Computed values

Task: estimate the r2SCAN meta-GGA result for substitutional Sc on the Ti site (ScTi) in rhombohedral TiCu2Al4 in R3m, rhombohedral (1/4 substitution).
Answer: ΔE_sub 0.6 eV

Task: estimate the DFT-LDA result for tetragonal Zr4CuGa in P4/mcc, tetragonal (remark: doubtful: it includes the strain energy of another functional's geometry).
Answer: enthalpy of formation -0.3 eV atom⁻¹

Task: estimate the r2SCAN+rVV10+SOC result for the (001) surface of cubic PbF3 in Fm-3m, cubic (film thickness 4.5 Å).
Answer: ionization energy 8.5 eV

Task: estimate the PET-OMat-S (machine-learned potential) result for the (010) surface of Pd2Ni3GeSi3 in Amm2 (21.5 Å film).
Answer: surface energy 1.4 J m-2

Q: What does DFT (PBEsol) give for substitutional Sn on the Cd site (SnCd) in tetragonal Ba2Cd in I4/mmm, tetragonal (1/9 substitution)?
A: The ΔE_sub is -1.0 eV.

Task: estimate the r2SCAN+D3(BJ) result for a neutral Cl-on-Al antisite in ScAlCl6 in R3 (32-atom cell).
Answer: average displacement of first-nearest-neighbor atoms away from the defect site 0.261 Å and greatest distance moved by any host atom 0.489 Å

Q: What does r2SCAN meta-GGA give for substitutional W on the Ti site (WTi) (next to 6 C) in trigonal Ti8In2C3N3 in P-3m1, trigonal (12.5% W doping)?
A: The density of states within about 0.4 eV of the Fermi energy is 0.390 states/eV per atom.

Task: estimate the PBEsol+DMFT result for hexagonal MgNiP in P6_3/mmc, hexagonal.
Answer: largest lasting magnetic moment of any d shell in the paramagnetic regime 0.068 μB and largest instantaneous d-shell magnetic moment 0.941 μB